{"formula": "F diffusion along the Σ3 (111)[1-10] symmetric tilt grain boundary in fcc Rh", "xc": "DFT-r2SCAN", "remark": "this method missed its lab check", "migration barrier of the pair of substitutional F and a vacancy on Rh sites (along [1-10]) [eV]": 1.77, "migration barrier of the pair of substitutional F and a vacancy on Rh sites (along [11-2]) [eV]": 1.77, "migration barrier of the interstitial F (along [1-10]) [eV]": 0.84, "migration barrier of the interstitial F (along [11-2]) [eV]": 0.84}
{"formula": "amorphous SiO₂ with an areal OH density of 4.1 groups/nm²", "case": "reaction O-H* + O-AlBr2* → (O)2AlBr* + HBr (later ligand exchange; following O-H* + AlBr3 → O-AlBr2* + HBr; the grafted Al is bonded to one O and one OH of the surface), 1.45 nm² simulation cell", "xc": "r²SCAN+rVV10", "remark": "not checked against measurements; one patch of a glass that a learned potential made; other bonds change too", "reaction energy (to the separated products) [eV]": 1.85, "reaction energy (to the adsorbed products, before desorption) [eV]": 0.97, "desorption energy of the gaseous product [eV]": 0.89}
{"formula": "polar o-Hf₀.₅Zr₀.₅O₂ co-doped on the cation sublattice with Y (9.38%) and V (9.38%)", "case": "fully relaxed, one Hf₁₃Zr₁₃Y₃V₃O₆₄ special quasirandom structure (SQS), single-domain, x_1 along the long axis and x_3 along P, with P referenced to fluorite", "xc": "r²SCAN+rVV10", "remark": "not checked against measurements; the polar phase is strongly distorted; functionals disagree widely", "piezoelectric constant d33,f of a clamped film (along c) [pm/V]": -20.70}
{"formula": "m-zirconia", "case": "Tc_Zr, charge +2, spin 1/2, about C1 symmetry, nucleus: O with 1 Tc at 1.86 Å and 2 Zr at 2.26 to 2.29 Å, 1.86 Å from the atom with the most spin", "xc": "DD-PBE0 on HSE06 geometries", "isotropic ¹⁷O hyperfine coupling a [MHz]": -3.26, "axial ¹⁷O hyperfine coupling b (A∥ = a + 2b) [MHz]": -13.3, "quadrupole coupling eQVzz/h of ¹⁷O [MHz]": -5.04, "net spin on the atom (in its Voronoi cell) [electrons]": 0.061}
{"formula": "HCOO on acac-precovered Ru(0001) (2.5 acac/nm²)", "case": "1.59 nm² cell, acac: acetylacetonate", "xc": "RPBE//rev-vdW-DF2", "remark": "the same calculation in rev-vdW-DF2 missed its lab check on clean surfaces", "formation energy (against H2O(g), CH4(g) and H2(g)) [eV]": 1.72}
{"formula": "reaction Mo(C6H6)2* → Mo(cyclo[CCHCHCHCHCH])(C6H6)* + H* on Mo(321) precovered with 10.8 H per nm²", "case": "periodic surface cell of 1.67 square nanometres", "xc": "rev-vdW-DF2", "C-H distance in the transition state (breaking bond) [Å]": 1.62, "magnitude of the transition state's imaginary frequency (rigid slab) [cm-1]": 970, "net Bader charge on the adsorbate in the transition state [e]": -1.79, "zero-point correction to the forward barrier [eV]": -0.16}
{"formula": "SiH₃CH₃ adsorbate on the NiSi(111) slab with mixed Ni–Si termination and a pre-existing Cl adlayer of 6.9 atoms/nm²", "case": "periodic surface cell of 1.16 square nanometres", "xc": "optB88-vdW//rev-vdW-DF2", "remark": "the same calculation in rev-vdW-DF2 missed its lab check on clean surfaces; it binds differently on the clean surface", "change in adsorption energy from the clean surface (positive if weaker) [eV]": -0.03}
{"formula": "amorphous InGaO_x (In/Ga = 1/2)", "case": "O atom (bonded to 1 In and 2 Ga; 2.69 Å from the defect) at an O vacancy holding one H (charge -1; as H on metal; the missing O was bonded to 3 Ga; nearest metals Ga at 1.6 Å, In at 2.2 Å, Ga at 2.3 Å, Ga at 2.9 Å and Ga at 3.4 Å)", "xc": "LAK on r²SCAN geometries", "remark": "such values missed their lab check; a learned potential made the glass; metals trap two of the electrons, and in HSE06 such forms are almost never as stable as charge +1; the sign means little, as η is near 1", "quadrupole coupling C_Q of ¹⁷O [MHz]": -5.44}
{"formula": "fluorinated m-HfO₂(1̄11) (18.3 F/nm²)", "case": "one impact of a neutral 25 eV Cl atom, incidence along the surface normal, impact parameter 1.14 Å with respect to F at height 1.0 Å and 1.30 Å with respect to Hf at depth 0.5 Å, surface temperature 0 K, depth counted downward from the top host atom", "xc": "r²SCAN molecular dynamics", "remark": "one trajectory, not a mean", "gain in potential energy (at 35.4 fs) [eV]": 12.75, "gain in potential energy (at 41.6 fs) [eV]": 10.65, "gain in potential energy (at 74.3 fs) [eV]": 12.69, "gain in potential energy (at 106.4 fs) [eV]": 13.36, "gain in potential energy (at 152.2 fs) [eV]": 13.14, "gain in potential energy (at 211.3 fs) [eV]": 9.92}
{"formula": "LaCu₂Si₂", "sg": "I4/mmm", "xc": "TASK", "remark": "not checked against measurements", "product ρλ of resistivity and mean free path (constant mean free path, along a) [×10⁻¹⁶ Ω m²]": 16.5, "product ρλ of resistivity and mean free path (constant mean free path, along c) [×10⁻¹⁶ Ω m²]": 13.6, "product ρλ of resistivity and mean free path (constant mean free path, averaged over directions) [×10⁻¹⁶ Ω m²]": 15.4}
{"formula": "bulk CuI", "sg": "F-43m", "case": "etch reaction CuI(s) + 2 pyridine(g) → CuI(py)2(g) (py = pyridine)", "xc": "r²SCAN+rVV10", "overall reaction energy per atom removed [eV]": 0.01}
{"formula": "gaseous SiMeBr3", "case": "name: tribromo(methyl)silane", "xc": "binary-encounter-Bethe (BEB) theory on G0W0 levels//ωB97X-D3(BJ)", "remark": "not checked against measurements", "total electron-impact ionization cross section at 12 eV [Å²]": 0.684, "total electron-impact ionization cross section at 15 eV [Å²]": 3.46, "total electron-impact ionization cross section at 20 eV [Å²]": 8.27, "total electron-impact ionization cross section at 30 eV [Å²]": 14.2, "total electron-impact ionization cross section at 50 eV [Å²]": 18.3, "total electron-impact ionization cross section at 70 eV [Å²]": 18.6}
{"formula": "OH- and H-passivated Si(100)-2×1 (one of each per dimer, OH lining one side of the row and H the other)", "case": "C atom (in C10H10Ni; bonded to H, 2 C and Ni; one of 8 alike) of reacted NiCp2 (inserted into a surface Si-Si bond), coverage 0.85 × 10¹⁴ cm⁻²", "xc": "HSE06 ΔSCF on r²SCAN+rVV10 geometries", "remark": "not checked against measurements; the surface is metastable, as it has a lower form; other products may be lower", "core-level C 1s binding-energy shift (relative to C bonded to 4 H in gaseous CH4) [eV]": -1.64}
{"formula": "Ir(cyclo[C(CH2)CHCHCHCH])(chd) adsorbed on Ir(100)", "case": "chd: 1,3-cyclohexadiene", "xc": "rev-vdW-DF2", "remark": "an adsorbate's ring lies on the surface, and has nearly left its metal", "net Bader charge on the adsorbate [e]": -0.14, "work function change on adsorption (one adsorbate per 1.86 nm²) [eV]": -1.17, "highest harmonic wavenumber of the adsorbate [cm-1]": 3106}
{"formula": "gaseous Se(SiMe3)", "case": "name: (trimethylsilyl)selenium", "xc": "binary-encounter-Bethe (BEB) theory on G0W0 levels//ωB97X-D3(BJ)", "remark": "not checked against measurements", "electron energy at the peak of the ionization cross section [eV]": 64}
{"formula": "In-Ga-Zn oxide (amorphous, 2:1:2 metal atomic ratio)", "case": "Zn atom (bonded to 4 O; 3.53 Å from the defect) at an O vacancy holding one H (charge -1; as H on metal; the missing O was bonded to 2 In and 2 Zn; nearest metals In at 2.0 Å, Zn at 2.0 Å, In at 2.1 Å, Zn at 2.3 Å and Ga at 3.4 Å)", "xc": "DFT-r2SCAN", "remark": "such values missed their lab check; a learned potential made the glass; it may ionize in a larger cell; metals trap two of the electrons, and in HSE06 such forms are almost never as stable as charge +1", "quadrupole coupling C_Q of ⁶⁷Zn [MHz]": -9.3, "field-gradient asymmetry η": 0.46}